Simulation summary

Within r2SCAN, for the best-conducting or the mean polarisation, Na₁₂MgZn₁₂In₄Ge₁₆ (I-43m) (remark: above a zero of ε1 at 0.13 eV that is too damped to count) is found to have a lowest plasmon excitation energy (polarization-averaged or polarized along the best-conducting direction) of 12.70 eV. MgTaN₂ (I4₁/amd) was studied in r2SCAN, for the best-conducting or the mean polarisation, where its lowest plasmon excitation energy (polarization-averaged or polarized along the best-conducting direction) equals 2.39 eV. Cu₄ZnGa₄Al₃ (P-43m) was studied in r2SCAN, for the best-conducting or the mean polarisation (remark: above a zero of ε1 at 2.15 eV that is too damped to count), where its lowest plasmon excitation energy (polarization-averaged or polarized along the best-conducting direction) equals 14.72 eV. Within r2SCAN, for the best-conducting or the mean polarisation, Li₃SnGe₂ (I4₁/a) (remark: above a zero of ε1 at 0.28 eV that is too damped to count) is found to have a lowest plasmon excitation energy (polarization-averaged or polarized along the best-conducting direction) of 14.13 eV. Within r2SCAN+rVV10, for the best-conducting or the mean polarisation, Y₂MnTe₇ (Cmcm) is found to have a lowest plasmon excitation energy (polarization-averaged or polarized along the best-conducting direction) of 2.21 eV. Li₂CaBi₂ (P-3m1) was studied in r2SCAN, for the best-conducting or the mean polarisation (remark: above a zero of ε1 at 3.25 eV that is too damped to count), where its lowest plasmon excitation energy (polarization-averaged or polarized along the best-conducting direction) equals 9.91 eV. Within r2SCAN, for the best-conducting or the mean polarisation, Al₃CrZr₂₄N₃₂ (P-3m1) (remark: above a zero of ε1 at 0.77 eV that is too damped to count) is found to have a lowest plasmon excitation energy (polarization-averaged or polarized along the best-conducting direction) of 14.69 eV. Within r2SCAN, for the best-conducting or the mean polarisation, ScCu₃Al₂ (P6₃/mmc) (remark: above a zero of ε1 at 2.34 eV that is too damped to count) is found to have a lowest plasmon excitation energy (polarization-averaged or polarized along the best-conducting direction) of 14.90 eV. Within r2SCAN, for the best-conducting or the mean polarisation, Sr₈TiSb (P4/nmm) (wavelength: 555, thickness: 10) is found to have a lowest plasmon excitation energy (polarization-averaged or polarized along the best-conducting direction) of 4.17 eV. Li₃MgHf₁₂N₁₆ (Immm) was studied in r2SCAN, for the best-conducting or the mean polarisation, where its lowest plasmon excitation energy (polarization-averaged or polarized along the best-conducting direction) equals 2.16 eV. Within r2SCAN, for the best-conducting or the mean polarisation, In₅Ga₂ (Ibam) is found to have a lowest plasmon excitation energy (polarization-averaged or polarized along the best-conducting direction) of 11.67 eV. Within r2SCAN, for the best-conducting or the mean polarisation, RbNaMgSb (P4/nmm) is found to have a lowest plasmon excitation energy (polarization-averaged or polarized along the best-conducting direction) of 1.16 eV.